A Ga atom (bonded to 5 O at 1.89 to 2.02 Å) in amorphous Ga2O3 (defect-free, quenched sample 1) was studied in DFT (r2SCAN) (remark: such values missed their lab check; a learned potential made the glass), where its quadrupole coupling C_Q of ⁷¹Ga equals 18.4 MHz and its field-gradient asymmetry η equals 0.07.
A Ga atom (bonded to 4 O; 3.97 Å from the defect) at an O vacancy holding one H (charge +1; as H on metal; the missing O was bonded to 1 In and 2 Ga; nearest metals In at 1.9 Å, Ga at 2.4 Å, Ga at 2.7 Å, Zn at 3.2 Å and Zn at 3.3 Å) in amorphous phase of In-Ga-Zn-O with 2:1:1 cation stoichiometry was studied in DFT (r2SCAN) (remark: such values missed their lab check; a learned potential made the glass), where its quadrupole coupling C_Q of ⁷¹Ga equals -17.5 MHz and its field-gradient asymmetry η equals 0.53.
A Ga atom (bonded to 5 O at 1.83 to 2.08 Å) in amorphous In-Ga-Zn oxide (In:Ga:Zn = 4:1:1) (defect-free, quenched sample 3) was studied in DFT (r2SCAN) (remark: such values missed their lab check; a learned potential made the glass), where its quadrupole coupling C_Q of ⁷¹Ga equals 13.0 MHz and its field-gradient asymmetry η equals 0.48.
Within DFT (r2SCAN), a Ga atom (bonded to 4 O at 1.79 to 1.86 Å) in InGaZnO4 quenched into the amorphous state at 270 K ps⁻¹ (defect-free quenched configuration #1) (remark: such values missed their lab check; a learned potential made the glass) is found to have a quadrupole coupling C_Q of ⁷¹Ga of 18.2 MHz and a field-gradient asymmetry η of 0.59.
A Ga atom (bonded to 4 O; 3.82 Å from the defect) at interstitial H (charge +1; as a hydroxyl; nearest metals Zn at 2.6 Å, In at 2.6 Å, In at 2.8 Å, Zn at 2.8 Å and Ga at 3.0 Å) in amorphous phase of In-Ga-Zn-O with 1:1:2 cation stoichiometry was studied in LAK on r2SCAN geometries (remark: such values missed their lab check; a learned potential made the glass; the sign means little, as η is near 1), where its quadrupole coupling C_Q of ⁷¹Ga equals -15.1 MHz.
Within DFT (r2SCAN), a Ga atom (bonded to 4 O; 2.77 Å from the defect) at interstitial H (charge +1; as a hydroxyl; nearest metals Ga at 2.5 Å, Ga at 2.7 Å, In at 2.7 Å, In at 2.7 Å and Ga at 2.8 Å) in amorphous In-Ga oxide (In:Ga = 1:1) (remark: such values missed their lab check; a learned potential made the glass) is found to have a quadrupole coupling C_Q of ⁷¹Ga of -11.1 MHz and a field-gradient asymmetry η of 0.73.
Within HSE06 on r2SCAN geometries, a Ga atom (bonded to 5 O; 3.15 Å from the defect) at an O vacancy holding two H (charge 0; as two H on metals; the missing O was bonded to 1 In and 3 Ga; nearest metals Ga at 2.1 Å, Ga at 2.1 Å, In at 2.3 Å, Ga at 2.8 Å and In at 3.5 Å) in a-In-Ga-O (cation ratio In:Ga = 1:5) (remark: such values missed their lab check; a learned potential made the glass) is found to have a quadrupole coupling C_Q of ⁷¹Ga of 11.6 MHz.
A Ga atom (bonded to 4 O at 1.82 to 1.86 Å) (the lower in coupling of 2 such) in amorphous In-Ga-Zn oxide (In:Ga:Zn = 1:3:2) (defect-free, quenched sample 4) was studied in LAK on r2SCAN geometries (remark: such values missed their lab check; a learned potential made the glass), where its quadrupole coupling C_Q of ⁷¹Ga equals 8.3 MHz.
A Ga atom (bonded to 4 O; to 5 O without the defect; 2.19 Å from the defect) at an O vacancy holding one H (charge +1; as H on metal; the missing O was bonded to 1 In, 1 Ga and 2 Zn; nearest metals Zn at 2.0 Å, Zn at 2.0 Å, Ga at 2.2 Å, In at 2.9 Å and Zn at 3.1 Å) in amorphous In-Ga-Zn oxide (In:Ga:Zn = 2:1:2) was studied in LAK on r2SCAN geometries (remark: such values missed their lab check; a learned potential made the glass; includes a lasting rearrangement of the glass), where its quadrupole coupling C_Q of ⁷¹Ga equals 47.3 MHz.
A Ga atom (bonded to 6 O; to 5 O without the defect; 3.65 Å from the defect) at interstitial H (charge -1; as H on metal; nearest metals Ga at 1.8 Å, In at 2.0 Å, In at 2.7 Å, In at 3.0 Å and Ga at 3.0 Å) in amorphous phase of In-Ga-Zn-O with 2:2:1 cation stoichiometry was studied in LAK on r2SCAN geometries (remark: such values missed their lab check; a learned potential made the glass; usually not the lowest form at this charge), where its quadrupole coupling C_Q of ⁷¹Ga equals -17.9 MHz.
A Ga atom (bonded to 4 O; 3.90 Å from the defect) at an O vacancy holding one H (charge -1; as H on metal; the missing O was bonded to 2 In and 2 Ga; nearest metals In at 2.0 Å, In at 2.3 Å, Ga at 2.3 Å, Ga at 2.3 Å and In at 2.9 Å) in amorphous phase of In-Ga-Zn-O with 3:2:1 cation stoichiometry was studied in LAK on r2SCAN geometries (remark: such values missed their lab check; a learned potential made the glass; it may ionize in a larger cell; metals trap two of the electrons, and in HSE06 such forms are almost never as stable as charge +1; the sign means little, as η is near 1), where its quadrupole coupling C_Q of ⁷¹Ga equals -16.1 MHz.
Within DFT (r2SCAN), a Ga atom (bonded to 5 O; 3.45 Å from the defect) at interstitial H (charge -1; as a hydroxyl; nearest metals Ga at 2.4 Å, Ga at 2.5 Å, Ga at 2.9 Å, In at 3.1 Å and Ga at 3.3 Å) in amorphous phase of In-Ga-Zn-O with 1:4:1 cation stoichiometry (remark: such values missed their lab check; a learned potential made the glass; metals trap two of the electrons, and in HSE06 such forms are almost never as stable as charge +1) is found to have a quadrupole coupling C_Q of ⁷¹Ga of -19.7 MHz and a field-gradient asymmetry η of 0.29.
Within LAK on r2SCAN geometries, a Ga atom (bonded to 4 O; 3.01 Å from the defect) at interstitial H (charge +1; as a hydroxyl; nearest metals Zn at 2.3 Å, Zn at 2.4 Å, Zn at 2.4 Å, In at 2.5 Å and Ga at 3.0 Å) in amorphous In-Ga-Zn oxide (In:Ga:Zn = 4:2:3) (remark: such values missed their lab check; a learned potential made the glass) is found to have a quadrupole coupling C_Q of ⁷¹Ga of 18.0 MHz.
Within LAK on r2SCAN geometries, a Ga atom (bonded to 4 O; 3.53 Å from the defect) at interstitial H (charge +1; as a hydroxyl; nearest metals Zn at 2.5 Å, In at 2.7 Å, Zn at 2.7 Å, In at 2.8 Å and Zn at 2.8 Å) in amorphous In-Ga-Zn oxide (In:Ga:Zn = 3:1:1) (remark: such values missed their lab check; a learned potential made the glass) is found to have a quadrupole coupling C_Q of ⁷¹Ga of 16.5 MHz.
Within DFT (r2SCAN), a Ga atom (bonded to 4 O; to 5 O without the defect; 2.33 Å from the defect) at an O vacancy holding one H (charge +1; as H on metal; the missing O was bonded to 2 In, 1 Ga and 1 Zn; nearest metals Zn at 2.0 Å, In at 2.1 Å, Ga at 2.3 Å, In at 2.5 Å and Zn at 3.2 Å) in amorphous In-Ga-Zn oxide (In:Ga:Zn = 3:1:2) (remark: such values missed their lab check; a learned potential made the glass) is found to have a quadrupole coupling C_Q of ⁷¹Ga of 18.4 MHz and a field-gradient asymmetry η of 0.79.
A Ga atom (bonded to 4 O at 1.85 to 1.90 Å) in amorphous phase of In-Ga-Zn-O with 1:1:4 cation stoichiometry (defect-free quenched configuration #2) was studied in LAK on r2SCAN geometries (remark: such values missed their lab check; a learned potential made the glass), where its quadrupole coupling C_Q of ⁷¹Ga equals 20.7 MHz.